Relaxed structures from a DFT study of these cases:
- an O vacancy with added 2 H near the interface of Si4O5N2 on Si(001)
- an O vacancy near the interface of Si4O5N2 on Si(001)

They can include metastable forms and reference structures, such as a clean host or a free molecule. Learned potentials proposed many of the starting structures, and made any amorphous part.

A periodic cell (H8N22O53Si154, charge +2), relaxed in r2SCAN:
237
Lattice="11.5491 0 0 0 11.5491 0 -0.5436 -0.5228 28.8671" pbc="T T T"
O 10.902 7.336 0.127
O 0.378 11.344 0.29
O 3.275 11.3 0.3
Si 9.297 3.825 0.521
O 5.12 6.023 0.56
Si 4.543 7.535 0.625
Si 4.915 11.25 0.628
Si 10.294 11.402 0.557
Si 2.194 3.573 0.686
Si 5.183 3.281 0.826
Si 9.468 7.455 1.009
Si 2.256 7.581 1.029
Si 1.83 11.345 1.123
O 5.595 8.091 1.735
Si 9.556 1.793 1.812
Si 5.469 5.246 2.013
Si 1.797 5.525 2.049
Si 9.546 9.57 1.994
Si 5.475 1.454 2.128
Si 1.834 1.821 2.235
Si 9.399 5.499 2.193
Si 5.536 9.655 2.264
Si 1.806 9.42 2.385
Si 7.576 1.714 3.261
Si 11.352 1.852 3.417
Si 11.402 5.547 3.434
Si 7.401 5.596 3.386
Si 7.602 9.645 3.401
Si 3.665 5.557 3.51
Si 11.339 9.446 3.536
Si 3.694 1.715 3.634
Si 3.694 9.547 3.726
Si 7.497 3.649 4.725
Si 7.503 7.593 4.7
Si 7.583 -0.07 4.823
Si 11.355 7.485 4.824
Si 11.363 11.443 4.793
Si 3.705 3.679 4.916
Si 11.377 3.694 4.867
Si 3.706 7.505 4.879
Si 3.651 11.43 5.045
Si 9.406 7.524 6.144
Si 9.477 -0.111 6.2
Si 1.751 3.677 6.238
Si 5.65 3.668 6.217
Si 9.412 3.694 6.165
Si 1.741 7.523 6.191
Si 5.649 7.546 6.188
Si 5.661 11.421 6.226
Si 1.677 11.427 6.254
Si 9.421 5.621 7.548
Si 1.716 9.467 7.538
Si 9.448 9.472 7.516
Si 1.735 1.775 7.613
Si 5.635 1.763 7.598
Si 9.457 1.789 7.576
Si 1.752 5.62 7.584
Si 5.655 5.619 7.559
Si 5.628 9.474 7.555
Si 3.689 1.752 8.926
Si 3.706 5.627 8.924
Si 11.361 5.625 8.93
Si 3.658 9.49 8.873
Si 7.545 9.485 8.919
Si 11.365 9.479 8.907
Si 7.543 1.756 8.954
Si 11.373 1.776 8.959
Si 7.539 5.623 8.96
Si -0.163 -0.164 10.314
Si 3.672 -0.171 10.286
Si 7.534 -0.163 10.33
Si -0.164 3.69 10.3
Si 3.697 3.673 10.272
Si 7.531 3.677 10.291
Si -0.163 7.581 10.277
Si 3.671 7.593 10.26
Si 7.541 7.578 10.29
Si 9.452 3.642 11.63
Si 1.782 3.656 11.644
Si 5.608 3.681 11.648
Si 9.476 7.601 11.636
Si 5.592 7.655 11.62
Si 1.776 -0.171 11.69
Si 5.574 -0.162 11.671
Si 9.471 -0.157 11.689
Si 1.759 7.558 11.661
Si 9.498 5.613 12.856
Si 5.551 5.695 12.865
Si 5.573 1.751 13.036
Si 1.773 5.586 12.97
Si 1.761 1.752 13.068
Si 9.459 1.756 13.067
Si 1.818 9.464 13.085
Si 5.626 9.522 13.118
Si 9.467 9.491 13.08
Si 7.534 5.775 14.057
Si -0.191 5.446 14.262
Si 3.705 5.668 14.326
Si 7.498 1.723 14.395
Si -0.135 9.419 14.409
Si -0.167 1.713 14.454
Si 3.681 1.813 14.458
Si 3.724 9.456 14.536
Si 7.574 9.615 14.515
Si 7.342 3.857 15.3
Si -0.089 7.37 15.548
Si 7.552 7.551 15.608
Si -0.168 -0.236 15.827
Si 3.747 -0.107 15.834
Si -0.24 3.62 15.845
Si 3.63 3.806 15.777
Si 3.75 7.474 15.885
Si 7.639 -0.031 16.064
Si 9.092 3.869 16.745
Si 5.645 4.445 16.824
Si 9.522 7.097 16.781
Si 5.794 6.801 16.953
Si 1.714 6.885 16.961
Si 1.759 0.145 17.058
Si 1.718 4.367 17.09
H 1.742 1.641 17.15
Si 5.603 -0.057 17.31
N 9.305 5.441 17.418
Si 9.695 -0.056 17.489
O 8.351 2.765 17.801
O 5.379 10.098 18.228
O 1.415 7.862 18.278
N 5.694 1.328 18.447
O 6.072 3.945 18.378
N 9.838 7.634 18.447
O 6.278 7.005 18.523
O 10.245 1.105 18.597
Si 6.942 2.596 18.608
O 1.964 3.669 18.584
O 9.543 10.261 18.558
Si 9.723 5.999 18.947
Si 1.869 -0.077 19.394
Si 9.434 8.919 19.448
O 11.146 5.409 19.471
N 3.583 -0.11 19.642
Si 4.462 9.939 19.575
Si 1.845 8.348 19.742
O 3.449 8.667 19.664
Si 4.575 1.31 19.787
Si 7.144 7.068 19.882
Si 10.902 1.402 20.033
N 7.842 8.664 20.033
N 1.056 1.454 20.053
O 7.465 2.296 20.116
Si 1.956 3.035 20.067
N 8.489 5.928 20.116
N 1.218 9.984 20.174
N 3.514 2.502 20.589
O 1.354 7.086 20.729
Si 0.448 5.673 20.827
O 5.477 9.768 20.83
O 7.717 -0.302 20.881
O 10.166 2.514 20.944
O 10.37 9.074 20.862
H 9.579 -0.217 21.011
O 10.551 0.004 21.02
O 1.347 4.281 21.014
H 6.169 6.856 20.953
Si 7.072 9.742 21.087
Si 7.085 1.19 21.247
N 5.415 1.137 21.346
Si -0.003 10.115 21.367
Si 8.998 5.66 21.716
N 10.734 5.829 22.021
H 2.982 0.464 22.087
Si 3.922 1.59 22.073
O 8.575 4.18 22.227
Si 9.235 2.725 22.287
O 8.03 1.651 22.482
O 8.126 6.719 22.573
O 7.364 9.294 22.629
Si 7.249 7.834 23.331
O 5.665 7.443 23.358
O 3.943 2.063 23.631
O 10.155 2.524 23.597
H 1.425 4.952 23.641
Si 10.928 6.11 23.703
Si 0.974 10.872 23.939
O 10.725 7.73 23.982
O 2.364 0.06 24.324
H 7.016 4.444 24.298
N 0.832 5.441 24.298
O 3.22 8.072 24.256
O -0.235 0.355 24.426
O 9.632 5.525 24.49
Si 4.7 7.507 24.657
Si 3.523 1.09 24.902
Si 10.449 1.693 24.934
N 7.848 7.785 24.939
N 0.847 9.461 24.915
H 10.35 10.796 24.85
N 7.076 4.977 25.155
O 4.573 6.028 25.341
Si 8.356 6.09 25.333
Si 10.91 8.691 25.255
O 9.844 10.056 25.339
O 4.815 0.247 25.397
Si 2.183 8.506 25.441
O 9.179 0.953 25.64
N 5.331 8.623 25.803
O -0.412 2.686 25.97
Si 1.325 5.563 25.951
N 7.215 10.56 26.011
O 2.98 2.003 26.111
Si 7.001 8.822 26.052
Si 5.7 5.156 26.165
O 1.738 7.122 26.152
Si 8.77 -0.449 26.34
O 2.465 4.522 26.417
O 2.903 9.433 26.533
Si 5.839 -0.076 26.64
O 10.793 7.952 26.655
N 5.071 3.683 26.782
N -0.047 5.263 26.95
Si 3.378 3.318 27.031
N 8.828 6.166 26.953
Si 4.369 9.114 27.14
O 6.444 1.3 27.245
Si -0.39 3.606 27.326
O 6.258 6.064 27.401
Si 10.418 6.518 27.407
O 7.412 8.398 27.563
Si 6.047 2.753 27.92
N 5.036 10.534 27.854
O 9.205 10.961 27.857
Si 7.589 6.807 27.973
O 0.712 2.886 28.228
O 9.825 3.525 28.185
O 4.235 7.881 28.15
O 7.406 3.436 28.458
H 1.203 7.275 28.528
N 3.175 2.989 28.729

A periodic cell (H8N22O53Si154, charge +4), relaxed in r2SCAN:
237
Lattice="11.5491 0 0 0 11.5491 0 -0.5436 -0.5228 28.8671" pbc="T T T"
O 10.942 7.441 0.195
O 0.433 11.382 0.286
O 3.321 11.364 0.31
Si 10.335 11.467 0.497
Si 2.219 3.613 0.624
Si 9.33 3.945 0.638
O 5.178 6.083 0.584
Si 4.605 7.597 0.626
Si 4.967 11.33 0.617
Si 5.249 3.357 0.847
Si 9.487 7.533 1.033
Si 2.304 7.638 1.009
Si 1.872 11.392 1.127
Si 9.577 1.842 1.812
O 5.623 8.151 1.769
Si 5.493 5.314 2.046
Si 1.799 5.572 2.017
Si 9.557 9.653 1.992
Si 5.51 1.518 2.142
Si 1.843 1.882 2.22
Si 9.375 5.609 2.284
Si 5.558 9.718 2.281
Si 1.831 9.455 2.388
Si 7.605 1.748 3.268
Si 11.366 1.885 3.407
Si 11.419 5.589 3.435
Si 7.622 9.699 3.411
Si 3.652 5.583 3.496
Si 7.388 5.655 3.451
Si 11.351 9.488 3.52
Si 3.703 1.751 3.615
Si 3.706 9.58 3.731
Si 7.499 3.676 4.739
Si 7.495 7.654 4.727
Si 11.371 -0.077 4.793
Si 7.588 -0.03 4.838
Si 11.363 7.526 4.822
Si 3.698 3.709 4.913
Si 11.379 3.727 4.862
Si 3.703 7.529 4.878
Si 3.649 -0.085 5.043
Si 9.408 7.535 6.136
Si 9.482 -0.106 6.197
Si 1.747 3.678 6.229
Si 5.643 3.666 6.21
Si 9.416 3.699 6.16
Si 1.74 7.534 6.185
Si 5.638 7.557 6.19
Si 1.676 11.43 6.249
Si 5.659 11.427 6.221
Si 5.634 5.619 7.545
Si 9.412 5.625 7.533
Si 1.706 9.469 7.535
Si 9.438 9.474 7.508
Si 1.718 1.776 7.606
Si 5.613 1.766 7.593
Si 9.449 1.791 7.568
Si 1.732 5.622 7.567
Si 5.604 9.481 7.551
Si 3.669 1.711 8.909
Si 7.53 1.72 8.931
Si 11.357 1.74 8.946
Si 3.685 5.603 8.898
Si 7.525 5.598 8.935
Si 11.344 5.603 8.913
Si 3.643 9.461 8.865
Si 7.528 9.456 8.899
Si 11.348 9.452 8.892
Si 3.654 3.642 10.227
Si 3.635 7.556 10.239
Si 7.5 3.646 10.255
Si -0.192 3.66 10.27
Si 7.508 7.544 10.263
Si -0.191 7.551 10.256
Si -0.191 11.348 10.295
Si 3.636 11.342 10.272
Si 7.503 11.351 10.305
Si 1.753 3.59 11.607
Si 5.567 3.615 11.59
Si 9.422 3.572 11.592
Si 1.726 7.503 11.642
Si 9.444 7.549 11.611
Si 5.56 7.596 11.595
Si 5.543 11.318 11.643
Si 1.74 11.306 11.672
Si 9.438 11.323 11.659
Si 9.449 5.546 12.807
Si 5.474 5.614 12.804
Si 1.724 5.515 12.922
Si 1.723 1.682 13.022
Si 5.515 1.695 12.978
Si 9.418 1.683 13.027
Si 1.769 9.393 13.074
Si 9.418 9.429 13.06
Si 5.577 9.455 13.093
Si 7.464 5.665 13.988
Si -0.237 5.332 14.213
Si 7.437 1.632 14.329
Si 3.648 5.581 14.289
Si -0.196 1.607 14.408
Si 3.636 1.722 14.418
Si -0.19 9.324 14.402
Si 3.679 9.373 14.52
Si 7.519 9.535 14.498
Si 7.278 3.754 15.237
Si -0.179 7.243 15.499
Si 7.436 7.429 15.524
Si 3.559 3.707 15.722
Si 3.698 -0.187 15.811
Si -0.291 3.498 15.795
Si -0.198 11.229 15.802
Si 3.677 7.377 15.851
Si 7.566 -0.08 16.014
Si 9.023 3.687 16.704
Si 9.383 6.868 16.654
Si 5.58 4.329 16.757
Si 5.714 6.675 16.924
Si 1.629 6.769 16.913
Si 1.727 0.078 17.052
H 1.698 1.575 17.088
Si 1.659 4.259 17.059
Si 5.534 -0.141 17.318
Si 9.619 -0.097 17.414
N 9.224 5.242 17.386
O 8.246 2.574 17.717
O 1.349 7.735 18.221
O 5.282 10.034 18.241
O 6.003 3.829 18.305
N 9.591 7.487 18.25
O 9.273 10.125 18.278
N 5.603 1.22 18.494
O 6.198 6.789 18.494
O 10.201 0.939 18.59
Si 6.865 2.488 18.586
O 1.934 3.579 18.554
Si 9.616 5.904 18.9
Si 9.174 8.804 19.18
Si 1.799 -0.184 19.397
O 11.068 5.408 19.45
O 3.407 8.555 19.595
Si 4.394 9.837 19.604
Si 1.801 8.252 19.674
N 3.504 -0.212 19.772
Si 4.504 1.17 19.839
Si 7.047 6.943 19.867
N 7.633 8.582 19.892
N 1.021 1.356 20
Si 1.813 2.943 20.035
Si 10.843 1.138 20.082
O 7.418 2.286 20.093
N 8.446 5.859 20.134
N 1.141 9.847 20.058
O 10.202 8.802 20.439
N 3.425 2.462 20.616
O 7.535 -0.354 20.736
O 1.365 6.993 20.674
Si 0.403 5.642 20.796
O 10.164 2.35 20.925
H 6.086 6.719 20.95
O 5.378 9.687 20.878
O 10.621 -0.2 20.978
O 1.244 4.199 20.968
Si 6.997 9.681 21.012
Si -0.289 9.857 21.024
Si 7.146 1.139 21.21
N 5.433 1.194 21.389
Si 9.023 5.615 21.736
Si 4.219 2.092 22.047
N 10.758 5.88 22.041
Si 9.319 2.615 22.297
O 8.709 4.106 22.257
H -0.038 9.423 22.388
O 8.052 1.593 22.461
O 7.421 9.255 22.529
O 8.11 6.652 22.583
H 0.823 -0.375 22.942
Si 7.294 7.839 23.301
O 5.696 7.491 23.352
O 3.922 2.195 23.591
O 10.276 2.38 23.578
Si 11.035 6.207 23.711
H 1.252 4.682 23.809
O 11.033 7.827 24.088
Si 1.134 -0.241 24.349
N 0.917 5.485 24.325
O 3.272 8.172 24.276
H 7.158 4.468 24.362
O 2.693 0.102 24.509
O 9.718 5.671 24.491
Si 4.767 7.582 24.663
N 7.904 7.845 24.911
Si 3.735 1.242 24.982
O 0.21 0.821 25.104
Si 10.478 1.838 25.083
N 7.173 5.049 25.189
Si 8.442 6.184 25.346
Si 10.872 8.837 25.329
N 0.915 9.723 25.264
O 9.837 10.055 25.345
O 5.091 0.521 25.417
O 4.651 6.109 25.365
Si 2.3 8.559 25.503
O 9.204 1.023 25.637
N 5.41 8.708 25.792
O 10.782 3.071 26.047
Si 1.379 5.64 25.984
Si 7.094 8.914 26.023
N 7.31 10.635 26.021
O 3.1 2.154 26.122
Si 8.926 -0.448 26.24
Si 5.793 5.243 26.181
O 1.789 7.203 26.158
H 0.957 10.122 26.219
O 2.554 4.643 26.468
O 3.005 9.481 26.604
Si 6.018 0.031 26.691
O 10.891 8.085 26.741
N 5.171 3.772 26.821
N 8.92 6.276 26.969
Si 3.474 3.448 27.07
N 0.056 5.417 27.057
Si 4.503 9.186 27.159
O 6.582 1.378 27.383
Si -0.386 3.798 27.431
O 6.332 6.146 27.423
Si 10.496 6.658 27.465
O 7.475 8.481 27.547
O 9.297 11.029 27.812
N 5.119 10.635 27.858
Si 6.159 2.853 27.963
Si 7.661 6.902 27.971
O 0.793 2.936 28.116
O 4.356 7.959 28.177
O 7.534 3.55 28.453
O 10.024 3.81 28.543
H 1.251 7.38 28.519
N 3.241 3.062 28.752

A periodic cell (H8N22O53Si154, charge +4), relaxed in r2SCAN:
237
Lattice="11.5491 0 0 0 11.5491 0 -0.5436 -0.5228 28.8671" pbc="T T T"
O 10.966 7.363 0.158
O 0.429 11.356 0.369
O 3.348 11.357 0.379
Si 10.331 11.445 0.497
Si 2.22 3.608 0.632
Si 9.354 3.903 0.572
O 5.227 6.072 0.617
Si 4.64 7.585 0.628
Si 4.997 11.336 0.589
Si 5.238 3.329 0.821
Si 9.517 7.492 0.978
Si 2.331 7.613 0.981
Si 1.883 11.385 1.143
Si 9.587 1.827 1.807
O 5.61 8.14 1.824
Si 1.819 5.565 2.029
Si 9.577 9.605 1.971
Si 5.527 5.29 2.057
Si 5.527 1.515 2.166
Si 1.855 1.882 2.245
Si 9.43 5.569 2.234
Si 5.591 9.706 2.32
Si 1.852 9.413 2.39
Si 7.631 1.742 3.268
Si 11.368 1.875 3.404
Si 7.448 5.623 3.425
Si 11.438 5.581 3.429
Si 7.666 9.675 3.412
Si 3.672 5.561 3.498
Si 11.364 9.483 3.506
Si 3.716 1.744 3.626
Si 3.716 9.586 3.74
Si 7.522 3.664 4.737
Si 7.528 7.627 4.709
Si 11.385 -0.087 4.786
Si 7.606 -0.04 4.829
Si 11.388 7.513 4.813
Si 3.717 3.697 4.924
Si 11.396 3.716 4.86
Si 3.727 7.51 4.869
Si 3.663 -0.088 5.058
Si 9.432 7.537 6.132
Si 9.497 -0.107 6.194
Si 1.759 3.677 6.229
Si 5.667 3.669 6.208
Si 9.433 3.697 6.157
Si 1.759 7.539 6.182
Si 5.67 7.558 6.179
Si 5.682 11.426 6.22
Si 1.681 11.432 6.252
Si 5.651 5.62 7.54
Si 9.433 5.622 7.526
Si 1.731 9.468 7.538
Si 5.627 9.48 7.546
Si 9.458 9.475 7.503
Si 1.732 1.775 7.615
Si 5.626 1.769 7.595
Si 9.461 1.79 7.568
Si 1.756 5.618 7.567
Si 3.684 1.722 8.917
Si 7.542 1.728 8.931
Si 11.366 1.748 8.948
Si 3.706 5.611 8.903
Si 7.542 5.609 8.93
Si 11.36 5.611 8.909
Si 3.67 9.473 8.878
Si 7.547 9.465 8.903
Si 11.365 9.464 8.895
Si 3.665 3.659 10.248
Si -0.184 3.67 10.273
Si 7.509 3.659 10.256
Si -0.175 7.558 10.252
Si 3.659 7.561 10.256
Si 7.529 7.552 10.265
Si -0.178 11.356 10.301
Si 3.654 11.357 10.294
Si 7.519 11.361 10.312
Si 1.754 3.601 11.616
Si 5.585 3.627 11.604
Si 9.428 3.584 11.589
Si 1.736 7.52 11.641
Si 5.588 7.612 11.61
Si 9.46 7.568 11.607
Si 5.565 -0.209 11.663
Si 9.448 -0.208 11.667
Si 1.749 11.326 11.681
Si 5.484 5.625 12.83
Si 9.46 5.563 12.798
Si 1.722 5.541 12.928
Si 1.72 1.703 13.038
Si 5.523 1.725 13.008
Si 9.423 1.705 13.029
Si 1.777 9.409 13.076
Si 9.426 9.441 13.061
Si 5.588 9.469 13.111
Si 7.501 5.691 14.006
Si -0.244 5.345 14.216
Si 3.645 5.603 14.296
Si -0.205 1.621 14.417
Si 7.461 1.644 14.354
Si 3.634 1.733 14.434
Si -0.187 9.351 14.399
Si 3.677 9.399 14.525
Si 7.535 9.569 14.505
Si 7.244 3.778 15.235
Si -0.173 7.269 15.485
Si 7.432 7.463 15.523
Si 3.532 3.733 15.719
Si 3.679 -0.169 15.822
Si 11.248 3.523 15.793
Si -0.213 11.246 15.798
Si 3.665 7.404 15.853
Si 7.557 -0.066 16.033
Si 9.01 3.721 16.724
Si 9.393 6.921 16.677
Si 5.551 4.363 16.767
Si 5.71 6.714 16.929
Si 1.616 6.802 16.93
H 1.669 1.588 17.025
Si 1.697 0.089 17.055
Si 1.643 4.282 17.078
Si 5.517 -0.11 17.33
Si 9.616 -0.086 17.437
N 9.221 5.287 17.36
O 8.207 2.636 17.711
O 1.304 7.782 18.203
O 5.296 10.038 18.201
O 5.984 3.874 18.293
N 9.617 7.526 18.265
O 9.307 10.135 18.297
N 5.57 1.267 18.435
O 10.168 1.001 18.549
O 1.917 3.584 18.53
O 6.216 6.84 18.473
Si 6.821 2.512 18.598
Si 9.616 5.933 18.906
Si 9.207 8.832 19.242
Si 1.778 -0.159 19.408
O 11.066 5.414 19.411
O 3.377 8.575 19.524
N 3.493 -0.192 19.636
Si 4.371 9.86 19.561
Si 1.773 8.283 19.674
Si 4.466 1.236 19.824
Si 7.047 6.978 19.874
N 7.653 8.604 19.908
N 0.978 1.376 19.955
Si 1.848 2.934 20.035
Si 10.805 1.182 20.067
O 7.347 2.28 20.092
N 8.432 5.88 20.106
N 1.126 9.876 20.061
O 10.235 8.83 20.501
N 3.411 2.442 20.583
O 1.338 7.001 20.638
O 7.5 -0.339 20.728
Si 0.392 5.632 20.781
O 5.351 9.653 20.825
O 10.567 -0.169 20.92
O 10.091 2.375 20.897
O 1.232 4.203 20.928
H 6.063 6.74 20.927
Si 6.965 9.705 21.015
Si -0.277 9.931 21.083
Si 7.004 1.136 21.224
N 5.322 1.105 21.352
Si 8.996 5.615 21.72
N 10.733 5.85 22.011
Si 3.856 1.594 22.117
H 2.877 0.505 22.241
O 8.607 4.12 22.193
Si 9.21 2.625 22.261
O 7.954 1.601 22.445
O 8.101 6.679 22.545
O 7.363 9.261 22.533
H 0.029 9.653 22.48
Si 7.27 7.835 23.296
O 5.684 7.457 23.36
O 10.14 2.46 23.559
O 4.009 2.132 23.654
Si 11.003 6.174 23.694
H 1.234 4.654 23.773
O 10.921 7.762 24.076
H 7.105 4.446 24.344
N 0.899 5.456 24.292
O 3.283 8.143 24.303
O 9.684 5.579 24.448
O 0.115 0.66 24.627
O 2.66 0.059 24.704
Si 4.754 7.565 24.672
Si 10.514 1.745 24.947
N 7.89 7.807 24.901
Si 3.749 1.209 24.994
N 0.938 9.589 25.111
N 7.159 5.012 25.181
Si 8.436 6.144 25.306
Si 10.979 8.826 25.306
Si 1.216 -0.276 25.372
O 4.647 6.096 25.394
O 9.855 9.984 25.405
O 5.121 0.496 25.455
Si 2.241 8.561 25.483
O 9.262 0.994 25.656
N 5.432 8.687 25.803
Si 1.384 5.615 25.941
O 11.017 2.896 25.959
Si 7.117 8.892 26.017
N 7.344 10.611 26.044
O 3.146 2.103 26.197
Si 5.793 5.229 26.174
O 1.818 7.15 26.157
Si 8.972 11.065 26.233
O 2.542 4.603 26.461
O 2.999 9.416 26.636
Si 6.054 0.014 26.687
O 10.908 8.007 26.711
H 1.184 0.065 26.803
N 5.174 3.766 26.845
N 8.918 6.217 26.939
N 0.05 5.337 27.012
Si 3.479 3.431 27.054
Si 4.502 9.167 27.139
Si -0.36 3.702 27.331
O 6.616 1.354 27.423
O 6.333 6.118 27.435
Si 10.507 6.599 27.404
O 7.505 8.451 27.546
O 9.303 11.03 27.836
Si 6.152 2.83 27.945
Si 7.678 6.868 27.927
N 5.134 10.618 27.868
O 0.768 2.9 28.177
O 4.425 7.982 28.231
O 9.948 3.649 28.345
O 7.465 3.561 28.542
H 1.254 7.357 28.504
N 3.235 3.08 28.775

A periodic cell (H8N22O53Si154, charge +2), relaxed in r2SCAN:
237
Lattice="11.5491 0 0 0 11.5491 0 -0.5436 -0.5228 28.8671" pbc="T T T"
O 10.958 7.368 0.171
O 3.333 11.349 0.352
O 0.418 11.367 0.357
Si 10.323 11.446 0.515
Si 9.347 3.903 0.6
O 5.194 6.065 0.608
Si 4.618 7.58 0.635
Si 4.981 11.301 0.614
Si 2.218 3.605 0.652
Si 5.235 3.331 0.86
Si 9.511 7.494 1.002
Si 2.312 7.617 0.995
Si 1.876 11.376 1.14
Si 9.576 1.823 1.827
O 5.597 8.12 1.824
Si 1.811 5.567 2.037
Si 9.565 9.611 1.986
Si 5.507 5.29 2.057
Si 5.51 1.492 2.158
Si 1.85 1.866 2.244
Si 9.414 5.573 2.255
Si 5.561 9.698 2.297
Si 1.839 9.427 2.389
Si 7.605 1.735 3.277
Si 11.366 1.871 3.417
Si 7.422 5.627 3.433
Si 11.43 5.578 3.444
Si 7.633 9.673 3.41
Si 3.667 5.571 3.507
Si 11.355 9.472 3.519
Si 3.709 1.733 3.633
Si 3.704 9.57 3.742
Si 7.505 3.664 4.744
Si 7.507 7.628 4.721
Si 7.592 -0.052 4.837
Si 11.367 7.516 4.829
Si 11.371 11.456 4.799
Si 3.702 3.697 4.923
Si 11.384 3.716 4.87
Si 3.708 7.517 4.886
Si 3.646 11.448 5.059
Si 9.412 7.53 6.142
Si 9.481 -0.113 6.203
Si 1.75 3.673 6.239
Si 5.647 3.663 6.216
Si 9.419 3.693 6.168
Si 1.744 7.53 6.193
Si 5.647 7.548 6.19
Si 5.662 11.419 6.225
Si 1.672 11.425 6.26
Si 9.412 5.62 7.539
Si 1.706 9.463 7.545
Si 9.437 9.47 7.515
Si 1.717 1.771 7.615
Si 5.614 1.759 7.595
Si 9.448 1.785 7.575
Si 1.733 5.617 7.576
Si 5.633 5.615 7.552
Si 5.608 9.473 7.554
Si 3.669 1.719 8.917
Si 7.526 1.727 8.938
Si 3.684 5.608 8.909
Si 7.522 5.604 8.942
Si 11.342 5.608 8.921
Si 3.644 9.465 8.873
Si 7.526 9.461 8.907
Si 11.345 9.457 8.901
Si 11.354 1.748 8.955
Si 3.652 3.648 10.24
Si 3.633 7.561 10.25
Si 7.493 3.653 10.262
Si 11.352 3.667 10.28
Si 7.503 7.55 10.271
Si 11.353 7.556 10.264
Si 3.635 11.349 10.281
Si 7.498 11.359 10.312
Si 11.354 11.355 10.303
Si 1.746 3.608 11.619
Si 5.563 3.633 11.606
Si 9.412 3.592 11.599
Si 1.719 7.518 11.65
Si 5.556 7.611 11.607
Si 9.436 7.563 11.617
Si 9.431 -0.208 11.667
Si 1.735 11.324 11.681
Si 5.539 11.336 11.656
Si 5.472 5.633 12.823
Si 9.441 5.563 12.816
Si 1.716 5.534 12.936
Si 1.712 1.702 13.036
Si 5.509 1.714 12.995
Si 9.407 1.705 13.032
Si 1.762 9.41 13.079
Si 9.408 9.445 13.063
Si 5.569 9.471 13.104
Si 7.463 5.693 14.008
Si -0.251 5.357 14.225
Si 7.434 1.656 14.347
Si 3.64 5.607 14.302
Si -0.216 1.634 14.419
Si 3.625 1.742 14.431
Si -0.202 9.351 14.402
Si 3.667 9.399 14.529
Si 7.511 9.563 14.506
Si 7.265 3.781 15.252
Si -0.187 7.274 15.503
Si 7.435 7.463 15.539
Si 3.546 3.734 15.729
Si 3.672 -0.166 15.822
Si 11.239 3.528 15.808
Si -0.227 11.252 15.798
Si 3.665 7.405 15.864
Si 7.548 -0.06 16.028
Si 9.002 3.73 16.733
Si 9.385 6.928 16.688
Si 5.565 4.364 16.772
Si 5.707 6.713 16.936
Si 1.612 6.799 16.928
H 1.665 1.59 17.049
Si 1.689 0.092 17.052
Si 1.644 4.284 17.073
Si 5.513 -0.103 17.328
Si 9.604 -0.081 17.438
N 9.218 5.295 17.385
O 8.224 2.633 17.744
O 1.307 7.77 18.218
O 5.295 10.048 18.213
O 5.991 3.878 18.309
N 9.615 7.532 18.284
O 9.298 10.144 18.313
N 5.574 1.27 18.449
O 1.915 3.596 18.54
O 6.203 6.84 18.492
O 10.17 0.993 18.565
Si 6.83 2.517 18.607
Si 9.617 5.937 18.913
Si 9.203 8.838 19.25
Si 1.774 -0.153 19.401
O 11.065 5.421 19.434
O 3.375 8.582 19.541
N 3.489 -0.186 19.647
Si 4.369 9.867 19.566
Si 1.771 8.285 19.679
Si 4.467 1.24 19.828
Si 7.046 6.978 19.879
N 7.649 8.606 19.921
N 0.977 1.382 19.966
Si 1.847 2.941 20.037
Si 10.806 1.184 20.076
O 7.34 2.283 20.111
N 8.434 5.884 20.122
N 1.122 9.879 20.064
O 10.225 8.843 20.518
N 3.411 2.447 20.591
O 1.337 7.01 20.66
O 7.499 -0.339 20.752
Si 0.394 5.637 20.796
O 5.346 9.66 20.835
O 10.574 -0.16 20.945
O 10.09 2.375 20.912
O 1.236 4.209 20.945
H 6.072 6.742 20.943
Si 6.96 9.704 21.026
Si -0.275 9.936 21.089
Si 6.999 1.138 21.237
N 5.317 1.104 21.363
Si 8.997 5.617 21.73
N 10.733 5.851 22.029
Si 3.851 1.594 22.121
H 2.869 0.509 22.248
O 8.611 4.121 22.209
Si 9.208 2.624 22.274
O 7.949 1.605 22.46
O 7.35 9.256 22.547
H 0.038 9.65 22.484
O 8.101 6.676 22.564
Si 7.264 7.83 23.31
O 5.679 7.444 23.372
O 10.136 2.453 23.574
O 4.004 2.131 23.659
Si 10.998 6.173 23.712
H 1.224 4.649 23.791
O 10.917 7.762 24.091
N 0.894 5.454 24.309
O 3.278 8.129 24.309
H 7.104 4.444 24.36
O 9.679 5.579 24.465
O 2.652 0.066 24.709
O 0.11 0.665 24.661
Si 4.75 7.553 24.687
N 7.884 7.806 24.913
Si 3.743 1.215 25.006
Si 10.501 1.746 24.97
N 0.934 9.589 25.117
N 7.155 5.01 25.196
Si 8.43 6.144 25.325
Si 10.974 8.828 25.32
Si 1.216 -0.277 25.392
O 4.645 6.085 25.406
O 9.849 9.985 25.419
O 5.112 0.498 25.466
Si 2.237 8.558 25.488
O 9.246 0.989 25.663
N 5.424 8.68 25.81
O 10.986 2.902 25.984
Si 1.38 5.611 25.961
Si 7.107 8.889 26.03
N 7.331 10.608 26.051
O 3.136 2.114 26.198
Si 5.79 5.218 26.196
O 1.81 7.15 26.163
Si 8.958 11.062 26.251
O 2.541 4.604 26.478
O 2.997 9.419 26.628
Si 6.037 0.007 26.707
O 10.904 8.008 26.722
H 1.194 0.055 26.822
N 5.171 3.758 26.863
N 0.044 5.338 27.026
N 8.914 6.221 26.954
Si 3.474 3.428 27.083
Si 4.494 9.162 27.151
O 6.602 1.348 27.437
Si -0.366 3.704 27.36
O 6.333 6.115 27.447
Si 10.502 6.601 27.423
O 7.498 8.448 27.556
O 9.284 11.03 27.849
N 5.127 10.605 27.877
Si 6.143 2.822 27.979
Si 7.674 6.867 27.951
O 0.775 2.903 28.181
O 4.402 7.961 28.221
O 9.955 3.662 28.384
O 7.476 3.549 28.537
H 1.249 7.348 28.509
N 3.232 3.07 28.788
